Calculated properties

gas-phase ligand exchange between AlH(CH₃)Cl and SiH₄ to form AlH₂Cl and SiH₃CH₃
functional: ωB97X-D3(BJ)
distance between the newly bonded Al and H atoms in the first product: 1.57 Å
Mayer bond index for the Al-H bond formed in the first product: 0.95
charge on Al in the first product from Hirshfeld population analysis: 0.52 e
r_Si–C (new bond in product 2): 1.87 Å
Mayer bond order of the second product's new silicon–carbon bond: 1.10
Hirshfeld atomic charge of Si in the second reaction product: 0.31 e